According to r2SCAN meta-GGA, Au4InGe (R3) has a density of states within about 0.2 eV of the Fermi level of 0.340 states/eV per atom. According to DFT-LDA, Ti6AlBSb (P-6, no. 174) has a density of states within about 0.2 eV of the Fermi level of 0.680 states/eV per atom. At the r2SCAN meta-GGA level, Al (Fm-3m) (at 6 GPa) shows a density of states within about 0.2 eV of the Fermi level of 0.334 states/eV per atom, a mean Fermi velocity of 15.39 10⁵ m/s and a melting point of 1480 K. Experiment gives Al (Fm-3m) at ambient pressure a melting point of 933.4 K (99.996% purity). At the DFT (PBEsol) level, CoPt2Cu2 (R3m, no. 160) (uniaxially strained by -1.5% along [11-20]) shows a density of states within about 0.2 eV of the Fermi level of 0.764 states/eV per atom, a spin polarisation near the Fermi level of -53.31 %, a largest spin moment on one atom of 1.780 μB, an energy relative to the unstrained cell of 2.725 meV/atom and a uniaxial stress, positive in tension of -4.705 GPa. According to DFT (PBE), Nb6CN2 (P312, no. 149) has a density of states within about 0.2 eV of the Fermi level of 0.330 states/eV per atom. At the DFT (PBE) level, Eu2CrMnSb4 (Imm2, no. 44) (remark: doubtful) shows a density of states within about 0.2 eV of the Fermi level of 0.961 states/eV per atom and a spin polarisation near the Fermi level of 3.68 %. At the DFT (PBE) level, PtPdTe2Se2 (Pm, no. 6) (under 1 GPa) shows a density of states within about 0.2 eV of the Fermi level of 0.419 states/eV per atom. At the r2SCAN meta-GGA level, HfFe2 (Fd-3m, no. 227) shows a density of states within about 0.2 eV of the Fermi level of 0.472 states/eV per atom, a spin polarisation near the Fermi level of -3.83 % and a largest spin moment on one atom of 2.458 μB. At the r2SCAN meta-GGA level, Sr2RuSnO6 (P4/mmm, no. 123) shows a density of states within about 0.2 eV of the Fermi level of 0.192 states/eV per atom, a spin polarisation near the Fermi level of -91.85 % and a largest spin moment on one atom of 1.460 μB. According to WC, RuRh (C2/m, no. 12) has a density of states within about 0.2 eV of the Fermi level of 1.175 states/eV per atom and a mean Fermi velocity of 4.992 10⁵ m/s. At the DFT (PBEsol) level, V2MoRu3Si3 (Amm2, no. 38) shows a density of states within about 0.2 eV of the Fermi level of 0.994 states/eV per atom. At the revPBE+D3 level, GaAlNAs (P3m1) (-1% biaxial strain in the (0001) plane) shows a density of states within about 0.2 eV of the Fermi level of 0.105 states/eV per atom. At the AM05 level, Pt2AuAg (P2/m, no. 10) shows a density of states within about 0.2 eV of the Fermi level of 0.491 states/eV per atom and a mean Fermi velocity of 6.230 10⁵ m/s. At the DFT (PBE) level, CrVMoN3 (P3m1, no. 156) (under 4.5 GPa) (remark: doubtful) shows a density of states within about 0.2 eV of the Fermi level of 0.553 states/eV per atom, a spin polarisation near the Fermi level of -30.38 % and a largest spin moment on one atom of 2.236 μB. According to DFT (PBEsol), AlIn2GaAs2Bi2 (Pmm2, no. 25) (keeping the AlIn2GaAs2Sb2 lattice) (remark: doubtful) has a density of states within about 0.2 eV of the Fermi level of 0.030 states/eV per atom. According to DFT (PBE), CdSnSe2 (P4mm) (on the lattice of CdSnS2) has a density of states within about 0.2 eV of the Fermi level of 0.305 states/eV per atom and a mean Fermi velocity of 3.983 10⁵ m/s.